Task: estimate the r²SCAN+rVV10 result for perovskite KTaO3 with 1 Na for K in 8 formula units (stress-free, space group Pm-3m, pseudocubic axes a ≤ b ≤ c) (remark: not checked against measurements).
Answer: unit-cell edge length a 3.977 angstrom, unit cell parameter b 3.977 angstrom, c-axis length 3.977 angstrom, V_f.u. 62.88 Å³ and average cation–anion–cation bond angle between linked octahedra 179.6 deg

Q: What does G0W0@ωB97X-D3(BJ)//ωB97X-D3(BJ) give for gaseous SeO2Cl (name: chlorodioxoselenium) (remark: not checked against measurements)?
A: The binding energy of occupied level 7, counted from the highest, with levels of like energy grouped is 13.3 eV, the binding energy of occupied level 8, counted from the highest, with levels of like energy grouped is 13.5 eV, the binding energy of occupied level 9, counted from the highest, with levels of like energy grouped is 15.4 eV, the binding energy of occupied level 10, counted from the highest, with levels of like energy grouped is 15.6 eV, the binding energy of occupied level 11, counted from the highest, with levels of like energy grouped is 16.2 eV and the binding energy of occupied level 12, counted from the highest, with levels of like energy grouped is 16.3 eV.

Task: estimate the r2SCAN result for substitutional Co on the Zn site in cubic zinc sulfide.
Answer: closest cobalt–sulfur distance, charge state 0 2.31 angstrom, displacement of Co from the lattice site in charge state 0 0.03 angstrom, closest cobalt–sulfur distance, charge state -1 2.27 angstrom and displacement of Co from the lattice site in charge state -1 0.14 angstrom

Task: estimate the HISS result for a pair made of substitutional Si on the Hf site and substitutional Si on the Hf site in m-hafnium oxide (overall spin moment 0 μB when the defect charge is 0, 1 μB when it is -1) (remark: one charge is never the lowest (negative U); such values missed their lab check).
Answer: relaxation energy in charge state 0, from the equilibrium geometry of charge state -1 2.68 eV